Simulation summary

Within r2SCAN+rVV10, WTe$_2$ (space group P-6m2) (biaxial ε$_∥$ = -1%, (0001) plane) is found to have a lattice strain Δd/d$_0$ of the (0001) planes of 0.698 %. TiZrTaSe6 (space group P3m1) (+1.5% biaxial strain in the (0001) plane) was studied in r2SCAN+rVV10, where its lattice strain Δd/d$_0$ of the (0001) planes equals -0.748 %. MgWN$_2$ (space group P6$_3$/mmc) (biaxial ε$_∥$ = +2%, (0001) plane) was studied in HSE, where its lattice strain Δd/d$_0$ of the (0001) planes equals -0.629 %. Within r²SCAN, Ta$_2$VWN$_4$ (space group P3m1) (biaxial ε$_∥$ = -2.4%, (0001) plane) is found to have a lattice strain Δd/d$_0$ of the (0001) planes of 1.080 %. Within GGA-PBEsol, Fe$_5$Sn (space group P-3m1) (biaxial ε$_∥$ = -1.5%, (0001) plane) is found to have a lattice strain Δd/d$_0$ of the (0001) planes of 1.259 %. Cr$_4$ZrSe$_8$ (space group P-3m1) (biaxial ε$_∥$ = +2.25%, (0001) plane) was studied in GGA-PBEsol, where its lattice strain Δd/d$_0$ of the (0001) planes equals -1.661 %. MgSc$_2$N (space group P6$_3$/mmc) (biaxial ε$_∥$ = -3%, (0001) plane) was studied in r²SCAN, where its lattice strain Δd/d$_0$ of the (0001) planes equals 0.962 %. Within r²SCAN, Sr6Ca6SnSi5 (space group P-6) (-0.75% biaxial strain in the (0001) plane) is found to have a lattice strain Δd/d$_0$ of the (0001) planes of 0.411 %. Within GGA-PBEsol, Fe3Ni5 (space group R-3m) (-1.6% biaxial strain in the (0001) plane) is found to have a lattice strain Δd/d$_0$ of the (0001) planes of 0.808 %. Within r²SCAN, Nb3MoN4 (space group P-6m2) (+1.5% biaxial strain in the (0001) plane) is found to have a lattice strain Δd/d$_0$ of the (0001) planes of -0.842 %. Within r²SCAN, MgLa$_2$CrO$_6$ (space group R-3) (biaxial ε$_∥$ = +1.6%, (0001) plane) is found to have a lattice strain Δd/d$_0$ of the (0001) planes of -1.036 %. hexagonal Li3Sb (space group P63/mmc) (+3.6% biaxial strain in the (0001) plane) was studied in GGA-PBEsol, where its lattice strain Δd/d$_0$ of the (0001) planes equals -0.104 %. Within r2SCAN+rVV10, NbSnPtTe6 (space group R3) (-2% biaxial strain in the (0001) plane) is found to have a lattice strain Δd/d$_0$ of the (0001) planes of 2.814 %. Ni$_2$CoGaO$_6$ (space group R3) (biaxial ε$_∥$ = +3%, (0001) plane) was studied in r²SCAN, where its lattice strain Δd/d$_0$ of the (0001) planes equals -2.660 %. Within r²SCAN, MgHg4S2Se3 (space group R3m) (-2.25% biaxial strain in the (0001) plane) is found to have a lattice strain Δd/d$_0$ of the (0001) planes of 2.061 %. CdZn$_3$O$_4$ (space group R-3m) (biaxial ε$_∥$ = +1%, (0001) plane) was studied in r²SCAN, where its lattice strain Δd/d$_0$ of the (0001) planes equals -0.823 %.